Computed values

HSE06 gives O on N's site next to interstitial H in Si2N2O (Cmc21) (charge +1, spin 1/2, about C1 symmetry, nucleus: O with 2 Si at 1.60 to 1.65 Å, 2.34 Å from the atom with the most spin) (remark: this charge is never the stable one) a smallest-magnitude principal value of the ¹⁷O hyperfine tensor of -21.3 MHz, a ¹⁷O principal hyperfine coupling constant (middle by magnitude) of -21.4 MHz, a ¹⁷O principal hyperfine coupling constant (largest in magnitude) of -36.9 MHz and a core contribution to the ¹⁷O Fermi contact term of 3.58 MHz.